- amorphous phase of Ga<sub>2</sub>O<sub>3</sub>, reaction Ga-O + H2S → Ga-SH + H-O of one molecule with one Ga-O bond, at one 2.01 Å bond picked as typical, with the attacked Ga bonded to 6 O, and the leaving O to 3 Ga at angles of 107° and 131° to the bond, before the molecule comes: r²SCAN+rVV10 (remark: a learned potential made the glass) net charge on the attacked Ga by Bader partitioning 2.02 e, partial charge (Bader) on the leaving O -1.30 e
- amorphous phase of InGaZnO<sub>4</sub>, reaction Ga-O + NH3 → Ga-NH2 + H-O of one molecule with one Ga-O bond, at one 1.84 Å bond picked as typical, with the attacked Ga bonded to 4 O, and the leaving O to 2 Ga and 1 Zn at angles of 115° and 122° to the bond, in the product: r²SCAN+rVV10 (remark: a learned potential made the glass; other bonds change too; the attacked bond doesn't fully break) net charge on the attacked Ga by Bader partitioning 1.92 e, partial charge (Bader) on the leaving O -1.32 e, AIM charge on the nitrogen atom from the reactant molecule -1.40 e, partial charge (Bader) on the transferred H 0.64 e